Calculated properties

Crystal	Symmetry	System	Method	Remark	Result
alpha-Al2O3	-	Cl_O-Ca_Al associate, charge +1, spin 1/2, about C1 symmetry, nucleus: Al with 6 O at 1.85 to 1.97 Å, 1.87 Å from the atom with the most spin	hybrid DFT (HSE06)	the sign means little, as η is near 1	²⁷Al nuclear quadrupole coupling constant (NQCC) -1.24 MHz; η_Q 0.92
wurtzite AlN	P63mc, #186	Zr_Al-Hf_Al associate, charge -1, spin 1/2, about Cs symmetry, nucleus: Al with 4 N at 1.85 to 1.90 Å, 4.12 Å from the atom with the most spin, mean of 2 alike	PBEsol on HSE06 geometries	-	²⁷Al nuclear quadrupole coupling constant (NQCC) -1.83 MHz; spin-up minus spin-down electron count in the atom's Voronoi cell 0.030 electrons